compound  space group  system  functional  remark  result
ordered Zr₀.₅Ti₀.₅Zn₂  No. 216  neutral zirconium vacancy, simulation box of 24 atoms  v2-sregTM  doubtful  total spin magnetic moment of the cell 7.205 μ_B
Li4BaAs2  R-3m  Si substituting for As, 1 in 14  DSH  doubtful  total spin magnetic moment of the cell 0.250 μ_B; max. atomic spin moment ms 0.043 μ_B